Calculated properties

According to r2SCAN+U, orthorhombic Ni2NbO3F3 (space group Pmn2_1) has a net moment of 0.00 μB per atom. According to PBE, hexagonal Sc3Zr2Sn3B (space group P6_3/mcm) has a net moment of 0.00 μB per atom. At the r2SCAN level, RuSb2Te (space group P-1) shows a net moment of 0.00 μB per atom. At the PBE level, hexagonal LaCo2Ni3 (space group P6/mmm) shows a net moment of 0.63 μB per atom. At the r2SCANh level, tetragonal CsLiS (space group P4/nmm) shows a net moment of 0.00 μB per atom. At the PBE level, orthorhombic LiBaGdTe3 (space group Cmcm) shows a net moment of 0.00 μB per atom. According to r2SCAN, orthorhombic Y2Au (space group Pnma) has a net moment of 0.00 μB per atom. According to r2SCAN, trigonal Li5Cu9S9 (space group P3m1) has a net moment of 0.00 μB per atom. According to r2SCAN+rVV10, monoclinic IrSCl3 (space group Cm) has a net moment of 0.00 μB per atom. According to PBE, tetragonal silver iron sulfide (space group I-42d) has a net moment of 0.00 μB per atom. At the r2SCAN level, cubic calcium hexafluorosilicate (space group Fm-3m) shows a net moment of 0.00 μB per atom. At the r2SCAN level, hexagonal LaNiP (space group P-6m2) shows a net moment of 0.00 μB per atom. At the r2SCAN level, rhombohedral Mg2ZnWO6 (space group R3) shows a net moment of 0.00 μB per atom. At the r2SCAN level, orthorhombic Re5CoAl3 (space group Fmm2) shows a net moment of 0.00 μB per atom. At the r2SCAN+rVV10 level, Ge3O4F4 (space group Cm) shows a net moment of 0.00 μB per atom. According to r2SCAN, cubic YIr (space group Fm-3m) has a net moment of 0.00 μB per atom. According to r2SCAN, monoclinic Y2RuSi2 (space group C2/m) has a net moment of 0.05 μB per atom. At the r2SCAN level, tetragonal Cu2ZnO4 (space group I4_1/a) shows a net moment of 0.00 μB per atom. According to r2SCAN+U, Zn4FeGaO7 (space group P3m1) has a net moment of 0.00 μB per atom. At the r2SCAN level, HgS2O7 (space group P21/c) shows a net moment of 0.00 μB per atom. According to PBE, tetragonal Hf2Pt2InSb (space group I-42d) has a net moment of 0.00 μB per atom. According to r2SCAN, YPtGa2 (space group Cmcm) has a net moment of 0.00 μB per atom. At the r2SCAN+rVV10 level, orthorhombic LiSrSb (space group Pnma) shows a net moment of 0.00 μB per atom. According to r2SCAN+D4, monoclinic N2S3O5 (space group Cm) has a net moment of 0.00 μB per atom.